DFT results

[PET-OMAD-S (machine-learned potential)] AgCu2Sn (Pm), +3.6% uniaxial strain along [001], other dimensions held: strain-induced change in total energy = 7.020 meV per atom, uniaxial stress (tension positive) = 3.860 GPa
[PET-OMat-S (machine-learned potential)] W3MoB8 (#156), +1.12% shear strain between [11-20] and [1-100]: strain-induced change in total energy = 0.806 meV per atom, shearing stress (τ) = 2.494 GPa
[Stillinger-Weber (force field)] 10H-ZnS, +3% biaxial strain in the (10-10) plane: strain-induced change in total energy = 10.11 meV per atom, average in-plane stress (tensile positive) = 2.814 GPa
[DFT (PBEsol)] HfS2, two-dimensional (2D) nanosheet, +3% uniaxial strain in its plane, at right angles to a shortest lattice vector: strain-induced change in total energy = 7.457 meV per atom, 2D uniaxial stress σ (positive in tension) = 2.310 N/m
[DFT-LDA] ReWS2Se2 (#187), -1% uniaxial strain along [1-100] (remark: doubtful: it includes the strain energy of another functional's geometry): strain-induced change in total energy = -6.451 meV per atom
[EAM (force field)] Fe2PtNi (#25), -1.5% biaxial strain in the (010) plane: strain-induced change in total energy = 5.280 meV per atom, average in-plane stress (tensile positive) = -5.000 GPa
[GFN1-xTB (tight binding)] hcp Rh, +2.4% uniaxial strain along [11-20], other dimensions held: strain-induced change in total energy = 7.451 meV per atom, uniaxial stress (tension positive) = 5.857 GPa
[MACE-MPA-0 (machine-learned potential)] MnVN2 (R-3m), -3% uniaxial strain along [11-20], other dimensions held: strain-induced change in total energy = 6.282 meV per atom, uniaxial stress (tension positive) = -8.675 GPa
[DFT (PBEsol)] kesterite Cu2ZnSnS4, +2% biaxial strain in the (001) plane: strain-induced change in total energy = 3.800 meV per atom, average in-plane stress (tensile positive) = 1.619 GPa
[PET-OMat-S (machine-learned potential)] PdNiSi2 (#25), -1.5% uniaxial strain along [001] (remark: doubtful): strain-induced change in total energy = 1.886 meV per atom, uniaxial stress (tension positive) = -3.360 GPa
[DFT (PBEsol)] W3MoO12 (#107), -3% biaxial strain in the (001) plane: strain-induced change in total energy = 34.25 meV per atom, average in-plane stress (tensile positive) = -12.31 GPa
[PET-OMat-S (machine-learned potential)] CoPt2PdSi4 (#6), -1% biaxial strain in the (100) plane: strain-induced change in total energy = 2.250 meV per atom, average in-plane stress (tensile positive) = -2.515 GPa
[SevenNet-0 (machine-learned potential)] CdMnSSe (#8), -1.5% biaxial strain in the (001) plane: strain-induced change in total energy = 1.892 meV per atom, average in-plane stress (tensile positive) = -0.779 GPa
[MACE-MPA-0 (machine-learned potential)] FeNiB2 (#38), +2.4% biaxial strain in the (001) plane: strain-induced change in total energy = 9.949 meV per atom, average in-plane stress (tensile positive) = 8.064 GPa
[rev-vdW-DF2] Nb2CuAl (#47), +2% biaxial strain in the (001) plane (remark: doubtful): strain-induced change in total energy = 8.763 meV per atom
[MACE-MPA-0 (machine-learned potential)] Mn2CoAgSb2 (R3m), -3% uniaxial strain along [11-20]: strain-induced change in total energy = 3.421 meV per atom, uniaxial stress (tension positive) = -1.839 GPa